Calculated properties

Formula & Symmetry & Theory & Result \\
\hline
V2RhPd & P4/mmm & r²SCAN & elastic constant (C11) 375 GPa; elastic constant (C12) 56.1 GPa; elastic constant (C13) 138 GPa; elastic constant (C33) 347 GPa; elastic constant (C44) 119 GPa; elastic constant (C66) 42.6 GPa \\
Sc4Pd2Zn5 & P2/m & r²SCAN & states at the Fermi level per eV per atom of its element (Sc 3d) 0.94; states at the Fermi level per eV per atom of its element (Pd 4d) 0.10; states at the Fermi level per eV per atom of its element (Zn 3d) 0.009 \\